DFT results

Q: What does GGA-PBEsol give for Co1 Cu1 Ti2 (P4mm)?
A: The minimum optical phonon frequency ω_min at the Γ point (imaginary modes negative) is 169.4 1/cm.

Q: What does PBE+D3(BJ) give for Sn2S2SeTe (P3m1) (P3m1 order with 10% unlike pairs)?
A: The mass density is 5.611 g/cm^3, the average nearest-neighbor distance is 2.699 Å, the cell parameter a is 3.799 Å and the cell parameter along the c axis is 24.06 Å.

Q: What does r²SCAN give for pyrochlore Cd2Ta2O7?
A: The calculated minimum direct band gap is 3.064 eV.

Q: What does LDA give for fcc Cu (at 7.5 GPa)?
A: The DOS within ~0.2 eV of E_F is 0.278 states/eV per atom and the mean Fermi speed is 11.45 10⁵ m/s.

As measured, LiNbO3 (R3c) at ambient pressure has an optical gap of 3.8 eV (optical absorption).
Q: What does HSE06@PBE give for ferroelectric LiNbO3 (R3c) (at 1.5 GPa)?
A: The calculated band gap is 5.48 eV.

Q: What does GGA-PBE give for Cd1 Fe4 Ge1 Mn2 (R-3m)?
A: The volume is 12.7 Å³ per atom.

Q: What does GGA-PBE give for Hg1 O6 S1 W1 (P-421m)?
A: The orientationally averaged effective hole mass (harmonic average) is 3.235 mₑ.

Q: What does PET-OMat-S (machine-learned potential) give for B1 In5 N6 (P31m)?
A: The heat of formation is -0.01 eV/atom.

Q: What does GGA-PBEsol give for InZnH3 (Pm-3m)?
A: The density of states at the Fermi level is 0.171 states/eV per atom.

Task: estimate the GGA-PBE result for O6 Si2 Zr1 (C2/c) (remark: doubtful).
Answer: orientationally averaged effective hole mass (harmonic average) 2.916 mₑ

Task: estimate the PBE+D3(BJ) result for cubic Li3Bi (Fm-3m) (+2.4% biaxial strain in the (001) plane) (remark: without LO-TO splitting).
Answer: highest-frequency Γ mode without LO–TO splitting 344 1/cm

Experimentally, unstrained Mg1 O3 Si1 (enstatite, Pbca) has a band gap of 8.8 eV (300 K, normal-incidence specular reflectance).
Q: What does GGA-PBEsol give for Mg1 O3 Si1 (C2/m) (+2% (001) biaxial strain, out-of-plane dimension fixed)?
A: The calculated minimum direct band gap is 4.221 eV.

Task: estimate the PW91 result for Cd1 Mg2 O4 Zn1 (P4mm).
Answer: heat of formation -1.99 eV/atom

Q: What does r²SCAN give for TaNbC2 (P3m1) (remark: doubtful)?
A: The DOS within ~0.4 eV of E_F is 0.424 states/eV per atom.

Q: What does PET-OMAD-S (machine-learned potential) give for Pd2 Si2 Y1 (I4/mmm) (remark: without LO-TO splitting)?
A: The highest-frequency Γ mode without LO–TO splitting is 443 1/cm.

Task: estimate the TPSS result for ordered W0.5Mo0.5N (Imm2).
Answer: DOS within ~0.2 eV of E_F 0.522 states/eV per atom and mean Fermi speed 5.883 10⁵ m/s

Task: estimate the r²SCAN result for H2 Hg1 O4 Sn1 (Pmc21) ((001)-plane biaxial strain: +2%).
Answer: calculated minimum direct band gap 0.618 eV

Task: estimate the WC result for Cd2 O1 S1 (P4/mmm) (remark: doubtful).
Answer: DOS within ~0.2 eV of E_F 0.014 states/eV per atom

Q: What does HSE06 give for Hf1 O4 Sn1 (Cmmm)?
A: The calculated minimum direct band gap is 4.090 eV.

Measurements on unstrained BaCl2 (α, Pnma) find a refractive index of 1.736.
Q: What does GGA-PBEsol give for orthorhombic BaCl2 (+1.5% (100) biaxial strain, out-of-plane dimension fixed)?
A: The minimum optical phonon frequency ω_min at the Γ point (imaginary modes negative) is 27.45 1/cm, the mean clamped-ion dielectric constant is 3.312 and the polarization-averaged long-wavelength refractive index is 1.820.

Q: What does GGA-PBE give for Ge1 Mn1 O3 (R3c)?
A: The heat of formation is -1.41 eV/atom.

Q: What does rigid-ion Morse (force field) give for Ba1 O6 Sr1 Zr2 (Imm2) ((010)-plane biaxial strain: -3%)?
A: The energy difference ΔE with respect to the unstrained lattice is 38.29 meV/atom and the mean in-plane stress σ_∥ (positive = tensile) is -15.08 GPa.

Task: estimate the GGA-PBEsol result for ScVGaAs (Pmn21) (remark: doubtful).
Answer: minimum first-shell distance around As 2.555 Å

Task: estimate the GFN1-xTB (tight binding) result for Al3P2As (P3m1).
Answer: volume 21.5 Å³ per atom